Computed values

formula	symmetry	method	formation energy per atom [eV per atom]
monoclinic Cs$_{4}$ZnH$_{6}$	Cm	r2SCAN+rVV10	-0.3